DFT results

We ran TASK on a near-interface H_i at the In0.5Ga0.5As(110)/Al2O3 interface (8.0 Å into the In0.5Ga0.5As from interface 2, the lower (110) face of In0.5Ga0.5As against Al2O3, bonded to 1 As at charge +1, bonded to 1 Ga at charge -1) (remark: one site in one model; the same calculation in HSE06 missed its lab check) and found that its (+1/-1) charge transition level above the VBM of In0.5Ga0.5As is 0.61 eV.